{"compound": "intermediate 2 of the aqueous Zr(OH)3-OZr(OH)3 + HF reaction (Zr-O bond breaking, cluster model of ZrO2)", "system": "no further explicit waters, etchant at 1 mol/L, a path on which the metal first binds the new group; at this point: with the bond whole and a new group other than water on the metal", "method": "ωB97M-V/SMD//B3LYP-D4", "Wiberg bond index (WBI) for the Zr-O bond to the departing group": 0.35, "intrinsic atomic orbital (IAO) charge on the Zr center [e]": 1.82, "intrinsic atomic orbital (IAO) charge of the departing oxygen [e]": -0.81, "new-bond Zr–F Wiberg index": 0.66}